Computed values

compound	system	functional	remark	integrated absorption intensity A gained per cell, as for one IR line of equal height [km/mol]
Q³ α-cristobalite SiO2(101) surface (4.9 SiOH nm⁻²)	gain peak (mostly the O-H stretch of hydrogen-bonded OH bonded to Si) in the infrared difference spectrum (after less before, reacting groups only, field normal to the surface, 20 cm-1 line width) of the step O-MoOCl3* + NH3 → O-MoOCl2(NH2)* + HCl (earlier: MoOCl4 binds at O-H and loses Cl as HCl), cell covering 1.6 square nanometres	r2SCAN+rVV10	not checked against measurements; the product may have lower forms	300